Simulation summary

HfZrC2 (R-3m) was studied in MACE-MPA-0 (machine-learned potential), where its V/N equals 12.9 A^3/atom. Within PBEsol, the (001) surface of Sn4Ge3 (C2/m) (6.2 Å film) is found to have an average DOS within approximately ±0.2 eV of the Fermi level of 0.337 states/eV per atom. Ga2NP (11-20) (R3m) (7.1 Å thin film) was studied in PBE+D3(BJ), where its ionisation energy equals 5.33 eV. Within r²SCAN, a neutral native O interstitial in rutile IrO2 (24-atom simulation cell) is found to have an average DOS within approximately ±0.4 eV of the Fermi level of 0.443 states/eV per atom. A neutral Zn vacancy (next to 8 Cd, 2 Pd and 2 Zn) in PdPtCd4Zn2 (Pmm2) (32-atom cell, from the pure elements) was studied in r2SCAN+rVV10 (remark: doubtful: it includes the strain energy of another functional's geometry), where its E_form equals 0.32 eV. FeCoB (110) (Fmmm) (5.4 Å thin film) was studied in PBE, where its work function φ equals 4.36 eV. Within MACE-MPA-0 (machine-learned potential), ZrV3 (Fm-3m) is found to have a Γ-point frequency of the computational cell's topmost phonon branch of 174.2 cm⁻¹ and an alloy formation energy referenced to the Im-3m phases of vanadium and zirconium of 190.7 meV atom⁻¹. Within PET-OMAD-S (machine-learned potential), L12 Pd3Au (Pm-3m) is found to have a VRH shear modulus G of 39.99 GPa, a Young's modulus (Voigt–Reuss–Hill average) of 111.4 GPa, an alloy formation energy referenced to the Fm-3m phases of palladium and gold of -50.94 meV atom⁻¹, a Poisson's ratio from the Hill-averaged bulk and shear moduli of 0.393, a polycrystalline longitudinal elastic wave velocity v_l of 3.997 km s⁻¹ and a polycrystalline transverse sound velocity of 1.680 km s⁻¹. HfSnC2 (Cm) was studied in SCAN (remark: doubtful), where its directional harmonic mean hole mass ⟨1/m_h*⟩⁻¹ equals 2.390 m0. Within RPBE, neutral C on the Ge site (site 1 of 2) in Si3CGe2 (P3m1) (24-atom simulation cell) is found to have an average DOS within approximately ±0.4 eV of the Fermi level of 0.125 states/eV per atom. YSc2N3 (Immm) was studied in r²SCAN, where its lowest Γ-point phonon frequency excluding acoustic modes (imaginary reported as negative) equals 144.3 cm⁻¹. Within Stillinger-Weber (force field), Cd12S9Te2Se (P31m) is found to have a bulk modulus of 57 GPa.